DFT results

* alpha-quartz GeO$_2$, V$_{\mathrm{Ge}}$, charge -1, spin 1/2, about C1 symmetry, nucleus: O with 2 Ge at 1.73 to 1.91 Å, part of the defect, 3.87 Å from the atom with the most spin: r²SCAN on HSE06 geometries (remark: this charge is never the stable one; in a test radical the isotropic part was over 25% off the all-electron value) isotropic ¹⁷O hyperfine coupling a 0.03 MHz, axial ¹⁷O hyperfine coupling b (A∥ = a + 2b) -0.15 MHz
* alpha-quartz SiO$_2$, (C$_{\mathrm{O}}$–P$_{\mathrm{Si}}$) defect complex, charge 0, spin 1/2, about C1 symmetry, nucleus: O with 2 Si at 1.60 to 1.63 Å, 2.85 Å from the atom with the most spin: DD-PBE0 on HSE06 geometries isotropic ¹⁷O hyperfine coupling a -1.22 MHz, axial ¹⁷O hyperfine coupling b (A∥ = a + 2b) -1.38 MHz, quadrupole coupling eQVzz/h of ¹⁷O -5.35 MHz, net spin on the atom (in its Voronoi cell) 0.008 electrons
* monoclinic HfO$_2$, (Al$_{\mathrm{Hf}}$–H$_{\mathrm{i}}$) defect complex, charge +1, spin 1/2, about C1 symmetry, nucleus: O with 3 Hf at 2.13 to 2.20 Å, with the most spin: DD-PBE0 on HSE06 geometries (remark: a lower, rearranged state exists) isotropic ¹⁷O hyperfine coupling a -48.6 MHz, axial ¹⁷O hyperfine coupling b (A∥ = a + 2b) -114 MHz, quadrupole coupling eQVzz/h of ¹⁷O -12.0 MHz, net spin on the atom (in its Voronoi cell) 0.734 electrons
* anatase TiO$_2$, Cu$_{\mathrm{Ti}}$, charge +1, spin 2, about Cs symmetry, nucleus: O with 2 Ti at 1.91 to 1.93 Å and 1 Cu at 1.94 Å, 1.94 Å from the atom with the most spin: HSE (remark: a lower, rearranged state exists) isotropic ¹⁷O hyperfine coupling a -16.4 MHz, axial ¹⁷O hyperfine coupling b (A∥ = a + 2b) -5.14 MHz, quadrupole coupling eQVzz/h of ¹⁷O -3.98 MHz, field-gradient asymmetry η 0.25, net spin on the atom (in its Voronoi cell) 0.127 electrons, net s spin on the atom (in its PAW sphere) 0.009 electrons
* zincite (ZnO), Au$_{\mathrm{Zn}}$, charge 0, spin 1/2, about Cs symmetry, nucleus: O with 4 Zn at 1.97 to 2.00 Å, 5.31 Å from the atom with the most spin: r²SCAN on HSE06 geometries (remark: rough, as it's sensitive to the k-mesh; in a test radical the isotropic part was over 25% off the all-electron value) isotropic ¹⁷O hyperfine coupling a -5.35 MHz, axial ¹⁷O hyperfine coupling b (A∥ = a + 2b) -1.82 MHz
* HfZrO4 in Pc, Fe on Hf's site, polar orthorhombic phase, Hf and Zr in alternate (001) planes, charge 0, spin 3, about C1 symmetry, nucleus: O with 1 Fe at 2.09 Å, 1 Hf at 2.31 Å and 1 Zr at 2.32 Å, 2.09 Å from the atom with the most spin: HSE (remark: a lower, rearranged state exists) isotropic ¹⁷O hyperfine coupling a -15.4 MHz, axial ¹⁷O hyperfine coupling b (A∥ = a + 2b) -19.5 MHz, quadrupole coupling eQVzz/h of ¹⁷O -13.4 MHz, field-gradient asymmetry η 0.17, net spin on the atom (in its Voronoi cell) 0.900 electrons, net s spin on the atom (in its PAW sphere) 0.017 electrons
* α-Al2O3 in R-3c, interstitial H next to interstitial H, charge +1, spin 1/2, about C1 symmetry, nucleus: O with 4 Al at 1.87 to 2.01 Å and 1 H at 1.94 Å, 1.94 Å from the atom with the most spin: PBEsol on HSE06 geometries (remark: this charge is never the stable one) isotropic ¹⁷O hyperfine coupling a -28.7 MHz, axial ¹⁷O hyperfine coupling b (A∥ = a + 2b) -10.4 MHz, quadrupole coupling eQVzz/h of ¹⁷O 1.96 MHz, net spin on the atom (in its Voronoi cell) 0.060 electrons
* monoclinic ZrO$_2$, As$_{\mathrm{Zr}}$, charge -2, spin 1/2, about C1 symmetry, nucleus: O with 1 As at 1.85 Å and 2 Zr at 2.04 to 2.19 Å, 1.85 Å from the atom with the most spin: HSE (remark: this charge is never the stable one) isotropic ¹⁷O hyperfine coupling a -7.72 MHz, axial ¹⁷O hyperfine coupling b (A∥ = a + 2b) -8.33 MHz, quadrupole coupling eQVzz/h of ¹⁷O -4.00 MHz, field-gradient asymmetry η 0.41, net spin on the atom (in its Voronoi cell) 0.063 electrons, net s spin on the atom (in its PAW sphere) 0.001 electrons
* monoclinic InGaZnO$_4$ in P2/m, Sb$_{\mathrm{Ga}}$, Ga and Zn ordered in rows, charge +1, spin 1/2, about Cs symmetry, nucleus: O with 1 Ga at 1.88 Å, 1 Sb at 2.02 Å and 1 Zn at 2.03 Å, 2.02 Å from the atom with the most spin, mean of 2 alike: r²SCAN on HSE06 geometries (remark: this charge is never the stable one; in a test radical the isotropic part was over 25% off the all-electron value) isotropic ¹⁷O hyperfine coupling a -171 MHz, axial ¹⁷O hyperfine coupling b (A∥ = a + 2b) -20.5 MHz
* zircon-type HfSiO$_4$, (N$_{\mathrm{O}}$–V$_{\mathrm{O}}$) defect complex, charge +2, spin 1/2, about Cs symmetry, nucleus: O with 1 Si at 1.63 Å and 2 Hf at 2.14 to 2.19 Å, 2.95 Å from the atom with the most spin, mean of 2 alike: r²SCAN on HSE06 geometries (remark: in a test radical the isotropic part was over 25% off the all-electron value) isotropic ¹⁷O hyperfine coupling a -1.65 MHz, axial ¹⁷O hyperfine coupling b (A∥ = a + 2b) -1.32 MHz
* β-Ga$_2$O$_3$, V$_{\mathrm{Ga}}$, charge 0, spin 1/2, on the Ga site with 4 O at a mean 1.84 Å, about C1 symmetry, nucleus: O with 1 O at 1.31 Å and 1 Ga at 2.20 Å, with the most spin: r²SCAN on HSE06 geometries (remark: this charge is never the stable one; in a test radical the isotropic part was over 25% off the all-electron value) isotropic ¹⁷O hyperfine coupling a -80.2 MHz, axial ¹⁷O hyperfine coupling b (A∥ = a + 2b) -99.0 MHz
* beta-Si$_3$N$_4$, O$_{\mathrm{N}}$, charge -2, spin 1/2, on the N site with 3 Si at a mean 1.74 Å, about C1 symmetry, nucleus: O with 2 Si at 1.65 to 1.68 Å, part of the defect, 1.65 Å from the atom with the most spin: PBEsol on HSE06 geometries (remark: this charge is never the stable one) isotropic ¹⁷O hyperfine coupling a -2.42 MHz, axial ¹⁷O hyperfine coupling b (A∥ = a + 2b) -7.67 MHz, quadrupole coupling eQVzz/h of ¹⁷O -2.59 MHz, net spin on the atom (in its Voronoi cell) 0.050 electrons